DFT-PBEsol predicts that BiTiLaO$_{6}$ in P312 has a static dielectric constant κ of 27.7.
DFT-PBEsol gives Ba4Tl3InAs4 in Cm (remark: doubtful) a static dielectric constant κ of 18.3.
DFT-r2SCAN predicts that ordered SrHf$_{0.5}$Zr$_{0.5}$O$_{3}$ in I4/m (remark: doubtful: two programs disagree under PBEsol) has a static dielectric constant κ of 38.7.
DFT-PBEsol predicts that Ba$_{2}$PI in P-3m1 has a static dielectric constant κ of 11.9.
DFT-PBEsol gives CdK$_{2}$SiO$_{4}$ in I-4 a static dielectric constant κ of 15.1.
DFT-r2SCAN gives Mg$_{2}$CaPAs in Cm a static dielectric constant κ of 13.7.
DFT-r2SCAN predicts that In$_{4}$Ba$_{3}$O$_{9}$ in R3 has a static dielectric constant κ of 22.5.
DFT-PBEsol gives InSbV$_{2}$O$_{8}$ in P2 a static dielectric constant κ of 9.5.
r2SCAN+D3(BJ) gives CaCs$_{2}$H$_{2}$F$_{2}$ in I4/mmm (at 4 GPa) a static dielectric constant κ of 6.8.
DFT-r2SCAN predicts that TaNO in C2/m (-1.5% uniaxial strain along [001]) has a static dielectric constant κ of 35.3.
DFT-PBEsol gives ZnBaOTe in P6$_{3}$mc a static dielectric constant κ of 12.1.
r2SCAN+D3(BJ) predicts that ordered Al$_{0.5}$In$_{0.5}$N in P-4m2 (+3% uniaxial strain along [100], other dimensions held) has a static dielectric constant κ of 10.5.